DFT results

[r2SCAN + T-matrix] 3C-SiC in F-43m, N_i center, uncharged, spin magnetic moment 1 μB (remark: not checked against measurements; leaves out scattering by the defect's spin or reorientation): phonon frequency at the scattering resonance = 4.9 THz
[rev-vdW-DF2] Si(100)-(2×1) surface made up of H–Si–Si–NH2 dimers with all NH2 groups on one side of the row, band of the bend of NH bonded to Hf and Si (mixed with the wag of NH2 bonded to Si; the lower in wavenumber of 2 such; one mode per cell) at the reacting site after the step N-H* + HfCl4 → N-HfCl3* + HCl, slab model with a cell area of 1.2 nm² (remark: the product may have lower forms): ω_harm = 454 1/cm
[RPBE at r2SCAN's lattice] monoclinic HfO2 in P21/c, interstitial H next to interstitial N, charge +2, C1 symmetry, local vibrational mode: the 2nd highest of 4, a bend or wag of H across its bond to N (remark: the structure may be metastable in r2SCAN): harmonic vibrational wavenumber = 1353 1/cm
[RPBE//r2SCAN+rVV10] otherwise H-passivated Si(001)-2×1 surface, reaction Si2H6(g) → SiH3* + SiH3* (dissociative adsorption; SiH3 goes to the Ge atom and SiH3 to the Si atom) at neighbouring atoms of two dimers in one row (bare Si and bare Ge), 2.36 nm² simulation cell (remark: r2SCAN+rVV10 missed its lab check on barriers): Ea from the adsorbed state = 0.44 eV, ΔE‡ measured from the infinitely separated reactants = 0.53 eV, Ea,rev = 2.39 eV, Ea,overall (largest energy increase from any state to a later one) = 0.53 eV
[DFT (r2SCAN)] W in Pm-3n, interstitial F, most stable site, F next to 5 W (remark: rough, from a coarse k-mesh): relaxation volume ΔV_rel = 8.5 Å3
[DFT (PBEsol)] polar Pca2₁ phase of HfO2 with 6.25 cat.% Al and compensating vacancies on 1.56% of O sites, (001) film with εxx = εyy = -2% in the film plane, one Hf30Al2O63 SQS supercell, all polar units switched together via the tetragonal phase (remark: not checked against measurements): barrier height for polarization switching = 66.9 meV per formula unit, total energy change on polarization reversal with the dopant configuration frozen = 37.4 meV per formula unit, half the switched polarization along c = 52.6 μC/cm2
[optB88-vdW//r2SCAN+rVV10] bare Ru(0001), reaction MoO2Cl2 → MoO2Cl2* (between the inhibitors) at a full inhibitor layer of bis(dimethylamino)dimethylsilane (bound by SiMe2(NMe2)2 → SiC6H17N2* + ½ H2; 1.9 per nm²), 1.57 nm² cell (remark: not checked against measurements; the adsorbed precursor is ionized, so this holds only at about one per cell; the inhibitors move aside, over an unknown barrier; the top may be a constrained point on the way into the layer): activation barrier relative to the adsorbed state = 0.21 eV
[ωB97M-V//ωB97X-D3(BJ)] fragmentation of a free PbCl molecule into the Pb⁻ anion and atomic chlorine upon electron capture (remark: not checked against measurements): thermochemical reaction threshold ΔE(0 K) = 2.88 eV
[r2SCAN + T-matrix] α-Al2O3 in R-3c, Y_Al center, neutral charge state (remark: not checked against measurements): phonon frequency at the scattering resonance = 3.8 THz
[B3LYP-D4/C-PCM] Si-Si oxidation in SiH2(OH)-Si(SiH3)2GeH3 (SiGe model cluster) by H2O2(aq), 3 additional explicit water molecules, 1 M etchant, stepwise oxidation (remark: this method missed its lab check): Gibbs free energy rise ΔG (25 °C, between the two barrier-defining points of ωB97M-V) = 77.3 kJ mol⁻¹
[r2SCAN+rVV10] clean Cu(111), band of the Cu-S stretch of S bonded to C and two Cu (mixed with the skeletal bend at S bonded to C and two Cu; skeletal bend at CH2 bonded to C and S; one mode per cell) at the reacting site after the step EtSH → SEt* + H* (EtSH dissociates at a bond to H), slab model with a cell area of 0.9 nm² (remark: not checked against measurements; the product may have lower forms): integrated IR absorption intensity per cell, polarised along the surface normal = 2.5 km/mol
[RPBE//rev-vdW-DF2] Sc(acac)2 adsorbed on Al/Sc-terminated Al3Sc(111), acac: acetylacetonate (remark: the same calculation in rev-vdW-DF2 missed its lab check): E_form using solid Sc and CH4, H2O and H2 gases as references = 8.87 eV
[rev-vdW-DF2] reaction Al(acac)(CH3)* → Al(CH3)* + acac* on Al-terminated θ-CuAl2(001), acac: acetylacetonate (remark: this method missed its lab check; the surface itself rearranges): energy barrier for the surface reaction from the adsorbed initial state = 1.20 eV
[ωB97X-D3(BJ)] gaseous SF3Cl, name: chlorotrifluorosulfur: S Hirshfeld charge = 0.45 e, least positive Hirshfeld partial charge among the fluorine atoms = -0.19 e, most positive stockholder (Hirshfeld) charge of any F atom = -0.07 e, Cl Hirshfeld charge = 0.01 e
[PBE0-D3(BJ)/SMD//B3LYP-D4 with no outer waters] ligand substitution [Mg(H2O)6]²⁺ + HPO4²⁻ ⇄ [Mg(HPO4)(H2O)5]⁰ + H2O in aqueous medium, ligand, in any protonation state: phosphate (remark: the same calculation in ωB97M-V/SMD missed its lab check; the method's mean absolute error on like measurements is 8.8 log units): log K for binding at 25 °C = 11.7
[DFT (r2SCAN)] amorphous InGaZnO4 (cooled at 270 K/ps), Ga atom (bonded to 4 O; 3.67 Å from the defect) at interstitial H (charge -1; as a hydroxyl; nearest metals Ga at 2.4 Å, In at 2.6 Å, In at 2.6 Å, Zn at 3.0 Å and Ga at 3.2 Å) (remark: not checked against measurements; a learned potential made the glass; it may ionize in a larger cell; metals trap two of the electrons, and in HSE06 such forms are almost never as stable as charge +1; includes a lasting rearrangement of the glass; without the cell's charged background, about 0.2 eV higher per unit of positive charge; with the core hole its sign may differ): initial-state gallium 1s core-electron binding energy minus its mean value in the film without defects = -0.16 eV, ΔEB(Ga 1s, initial state) with respect to the same site in the defect-free cell = -0.07 eV